Simulation summary

1. InBiS2 (R-3m): PBEsol DOS within ~0.2 eV of E_F 0.138 states/eV per atom
2. AlNbC2 (P4/mmm, tetragonal): r2SCAN DOS within ~0.2 eV of E_F 0.209 states/eV per atom, average Fermi velocity 4.910 10⁵ m/s
3. Fe2IrB3 (R32, rhombohedral): LDA DOS within ~0.2 eV of E_F 0.541 states/eV per atom
4. ZrTiZnGa (I-4m2, tetragonal), under biaxial strain of -3.6% in the (001) plane, other dimensions fixed: AM05 DOS within ~0.2 eV of E_F 0.744 states/eV per atom, average Fermi velocity 3.559 10⁵ m/s
5. Ta4Ir (I4/m, tetragonal): AM05 DOS within ~0.2 eV of E_F 0.591 states/eV per atom
6. Sc2Nb2Fe2SiGe3 (Cm, monoclinic), under biaxial strain of -1.5% in the (100) plane: HSE06 DOS within ~0.2 eV of E_F 0.454 states/eV per atom, strain energy per atom 6.597 meV atom⁻¹, average in-plane normal stress (+ tensile, − compressive) -4.552 GPa
7. NiPtCu6 (P4/mmm, tetragonal): r2SCAN DOS within ~0.2 eV of E_F 0.465 states/eV per atom
8. Cr2TaHfC4 (P2/m, monoclinic): vdW-DF2 (remark: not the ground state) DOS within ~0.2 eV of E_F 0.559 states/eV per atom, spin polarization near the Fermi level 45.05 %, maximum spin magnetic moment on a single atom 1.976 Bohr magnetons
9. WReSeS3, atomically thin sheet: TASK DOS within ~0.2 eV of E_F 0.488 states/eV per atom
10. VCo2Pb (I4/mmm, tetragonal), cell parameters taken from VCo2Ge: PBEsol+SOC DOS within ~0.2 eV of E_F 1.439 states/eV per atom, maximum spin magnetic moment on a single atom 0.717 Bohr magnetons, magnitude of the largest atomic orbital magnetic moment 0.024 Bohr magnetons
11. U2Zr (P6/mmm, hexagonal): MS1 DOS within ~0.2 eV of E_F 1.891 states/eV per atom, average Fermi velocity 2.127 10⁵ m/s
12. Ti5In2 (C2/m, monoclinic): vdW-DF-C09 DOS within ~0.2 eV of E_F 1.051 states/eV per atom
13. CaAuGa6 (P4/mmm), +3% biaxial strain in the (001) plane: LDA (remark: doubtful: the k-mesh, or the interpolation on it, may be too coarse) DOS within ~0.2 eV of E_F 0.320 states/eV per atom
14. FeIn4 (Im-3m, cubic): optB88-vdW (remark: doubtful) DOS within ~0.2 eV of E_F 0.376 states/eV per atom
15. Y5Cu4Al (P4/mmm): HSE06 DOS within ~0.2 eV of E_F 0.502 states/eV per atom
16. BaGd2Se3 (P-3m1), on the lattice of BaLa2Se3: HSE06 DOS within ~0.2 eV of E_F 0.370 states/eV per atom, spin polarization near the Fermi level 11.86 %, maximum spin magnetic moment on a single atom 6.984 Bohr magnetons